Computed values

Ta₃C (R3̄m, no. 166) by r2SCAN => density 15.30 g/cm³, energy above competing phases 98 meV/atom, cohesive energy 8.30 eV/atom, states at Fermi level 0.44 per eV per atom
AgMoPO4F2 (P-1) by r²SCAN+rVV10 => density 4.72 g/cm³, energy above competing phases 39 meV/atom, cohesive energy 5.00 eV/atom, states at Fermi level 0.03 per eV per atom
Cs₂NiFeO₄ (P2₁/c, no. 14) by r²SCAN+U => density 5.08 g/cm³, energy above competing phases 39 meV/atom
Ti3Cr3Ge2Si (P-62m) by r2SCAN => density 5.96 g/cm³, energy above competing phases -6 meV/atom, cohesive energy 4.61 eV/atom, states at Fermi level 0.38 per eV per atom
Ti₄CoIr (P3m1, no. 156) by r2SCAN => density 8.17 g/cm³, energy above competing phases 79 meV/atom, cohesive energy 5.56 eV/atom, states at Fermi level 0.72 per eV per atom
InAl3O6 (Pbcn) by r2SCAN => density 4.75 g/cm³, energy above competing phases 84 meV/atom, cohesive energy 5.88 eV/atom
In₂AlAsP₂ (P2₁, no. 4) by r²SCAN+rVV10 => density 4.46 g/cm³, energy above competing phases 18 meV/atom, cohesive energy 3.66 eV/atom
LaMg₃N₃ (I4₁32, no. 214) by r2SCAN => density 4.05 g/cm³, energy above competing phases 258 meV/atom, cohesive energy 4.18 eV/atom